AgNiAsCl (space group R3m), +0.75% biaxial strain in the (0001) plane by PBEsol -> relative change in the (0001) interplanar spacing -0.546 %
InSc5N6 (space group Cm) by PET-OMAD-S (machine-learned potential) -> modulus of rigidity (Hill average) 71.55 GPa, modulus of elasticity (Hill average) 186.6 GPa, Poisson's ratio ν_H in the Hill approximation 0.304, speed of sound (longitudinal, polycrystalline) 7.617 km/s, S-wave velocity of the polycrystalline material 4.039 km/s, Debye temperature derived from elastic moduli 566.3 K
cubic Mn₃Ga (space group Fm3̄m, No. 225), ferromagnetic order by WC -> formation energy per atom 0.00 eV atom⁻¹
Ta₂TiVC₄ (space group C2/m, No. 12), uniaxial strain ε = +2% along [010] by PBEsol -> density of states N(E) averaged over approximately E_F ± 0.2 eV 0.415 states/eV per atom, strain energy E_s 6.209 meV/atom, uniaxial stress σ (positive in tension) 9.813 GPa
IrNi₃Ge₂Si₂ (space group Pm, No. 6) by RPBE -> density of states N(E) averaged over approximately E_F ± 0.2 eV 0.282 states/eV per atom
GaInO₃ (space group R3̄c, No. 167) by r2SCAN -> theoretical density 7.201 g/cm3, mean nearest-neighbour (NN) spacing 1.994 angstrom, unit-cell edge length a 5.311 angstrom, unit cell dimension c 13.17 angstrom, mean bond length between the Ga site and its 6 nearest neighbours 1.978 angstrom
Cu2CdSnO4 (space group C2/m) by HSEsol -> computed band gap 1.42 eV
Zr₃Cu₄Ga₂ (space group P6̄2m, No. 189) by PBE -> computed band gap 0.00 eV
Sr₂WReO₆ (space group Fm3̄m, No. 225) by PBE (remark: doubtful: it includes the strain energy of another functional's geometry) -> formation energy per atom -2.24 eV atom⁻¹
rock-salt silver bromide, ε_biax = -1% in the (111) plane by PW91 -> computed lowest direct bandgap 2.425 eV; vs lab value: unstrained AgBr (phase not stated): smallest direct gap 4.44 eV (4.2 K, exciton peak plus binding energy, optical absorption)
NbAl₅ (space group R3̄c, No. 167) by r²SCAN+rVV10 -> density of states N(E) averaged over approximately E_F ± 0.4 eV 0.270 states/eV per atom
Al4AsSb3 (space group Cmmm) by PBEsol -> density of states N(E) averaged over approximately E_F ± 0.2 eV 0.453 states/eV per atom
Pt₃PdGeSi₃ (space group Pm, No. 6), ε_biax = +4.5% in the (100) plane by PET-OMat-S (machine-learned potential) -> strain energy E_s 28.33 meV/atom, average in-plane stress (tensile positive) 6.099 GPa
Ni₄TiSnO₈ (space group F4̄3m, No. 216) by r2SCAN (remark: not the ground state) -> highest spin magnetic moment among all atomic sites 1.635 Bohr magnetons
ordered Hf₀.₅Ti₀.₅SiC₂ (space group P3m1, No. 156), +3% (0001) biaxial strain, out-of-plane dimension fixed by vdW-DF-cx -> strain energy E_s 26.86 meV/atom, average in-plane stress (tensile positive) 11.01 GPa
FeNiB₂ (space group I4̄m2, No. 119) by r2SCAN -> total magnetic moment per atom 0.40 Bohr magnetons per atom